Computed values

formula  case  theory  remark  result
clean Cu2O(111)  surface Cu atom (bonded to H and O, and to Si of the adsorbate; 0.7 Å below the adsorbate-free surface's top heavy atom) beside reacted trisilylamine (split into H8NSi3 (on Cu and O) and H (on Cu)), coverage = 0.81/nm2  r2SCAN on r2SCAN+rVV10 geometries  another termination may be more stable; the surface is metastable, as it has a lower form; other products may be lower  ground-state q_Bader(Cu) 0.46 e; Cu Bader charge (core-hole state, incl. hole charge) 0.99 e
bare Cu(111) slab  surface Cu atom (bonded to 9 Cu, and to In of the adsorbate; level with the adsorbate-free surface's top heavy atom; one of 2 alike) beside reacted InI3 (split into In (on Cu) and 3 × I (on Cu)), coverage = 1.14/nm2  r2SCAN on r2SCAN+rVV10 geometries  other products may be lower  ground-state q_Bader(Cu) -0.08 e; Cu Bader charge (core-hole state, incl. hole charge) 0.41 e; CLS_max − CLS_min for Cu 2p3/2 over like atoms (initial state) 0.09 eV